Calculated properties

When cyclo[CH(O)CH2CH2CHCHCH2CH2CH]* on Ir(100) is calculated with rev-vdW-DF2 (remark: some starts fell apart, so it may be short-lived), the shortest bond from adsorbate O to surface Ir is 2.07 Å, the shortest bond from adsorbate C to surface Ir is 2.09 Å, the shortest bond from adsorbate H to surface Ir is 1.91 Å, the O-C bond length within the adsorbate is 1.44 Å, the longest C-C bond length within the adsorbate is 1.56 Å and the longest C-H bond length within the adsorbate is 1.17 Å.